BiSbCl6 (space group Pmn21) was studied in r²SCAN, where its magnetic moment equals 0.00 μB per atom.
Within r²SCAN, Ni8Mn4OS11 (space group P63mc) is found to have a volume of 14.6 Å³ per atom.